We ran a mean-field microkinetic model on RPBE//rev-vdW-DF2 (worse than guessing on published processes) on thermal ALD of ScSi on Sc/Si-terminated ScSi(010) (axes c < a < b) from Sc(N(CH3)2)3, then SiH3N(CH3)2 (doses: 10 Pa for 2 s then 100 Pa for 10 s, with 5 s purges) (remark: this model missed its lab check; the model has no silicide that is richer in Si; growth from the precursor alone may be false; the model has no sink for the precursor's carbon, so any that stays limits growth; saturation is unsure, as dense layers rebuild the surface; unlimited, CVD-like growth from an endless supply of gas, with solid C favoured) and found that its net Sc atom uptake per ALD cycle at 400 °C is 0.37 atoms/nm².
We ran a mean-field microkinetic model on r2SCAN+rVV10//rev-vdW-DF2 (worse than guessing on published processes) on Al3Sc-on-Al3Sc(111) thermal ALD (Al/Sc-terminated starting surface, ScBr3 pulse, then Al(CH3)2Cl pulse, then H2 pulse) (doses: 10 Pa for 2 s then 100 Pa for 10 s then 100 Pa for 10 s, with 5 s purges) (remark: this model missed its lab check; saturation is unsure, as dense layers rebuild the surface; no growth of Al3Sc, with solid C favoured; that may be false, as this functional puts deposition too far uphill; not yet steady) and found that its net Sc atom uptake per ALD cycle at 200 °C is 0.012 atoms/nm².